Calculated properties

| compound | case | method | remark | change in transition-state energy from the clean surface, with both energies relative to the gas [eV] |
|---|---|---|---|---|
| the reaction CH3CH(CH3)OH* → CH3CH(CH3)O* + H* on Ru(0001) precovered with 3.1 Me-amd per nm² | 1.59 nm² cell, Me-amd: N,N'-dimethylacetamidinate | RPBE//rev-vdW-DF2 | it binds differently on the clean surface; the clean surface's cell may differ in width | 1.51 |
| N$_2$H$_4$* dissociation to 2 NH$_2$* on the Mo(110) surface covered with 1.1 C$_6$H$_6$ per nm² | slab area 1.75 × 10⁻¹⁴ cm² per cell | RPBE//rev-vdW-DF2 | the clean surface's cell may differ in width | 0.37 |
| the reaction N2H4* → NH2NH* + H* on Ir(111) precovered with 1.9 (EtCp) per nm² | 1.61 nm² cell | RPBE//rev-vdW-DF2 | the clean surface's cell may differ in width | 0.52 |